Simulation summary

[r2SCAN] AgPbF₈ (space group P1̄): cell volume per atom = 14.6 Å^3/atom
[PBEsol] LiGeIrO₄ (space group Imma): formation energy per atom = -1.47 eV/atom